[r²SCAN] MgV2O4 (space group I41/amd), Na substituting for Mg, 1 in 4 (remark: not the ground state): density of states within about 0.4 eV of the Fermi level = 0.452 states/eV per atom, spin polarisation near the Fermi level = 99.70 %, net spin moment of the cell = 15 μB, largest spin moment on one atom = 1.538 μB
[MS-B86bl] CaNb2Ru3 (space group P4/mmm), Mn_Ru (14-fold site), 1 in 12: density of states within about 0.4 eV of the Fermi level = 0.445 states/eV per atom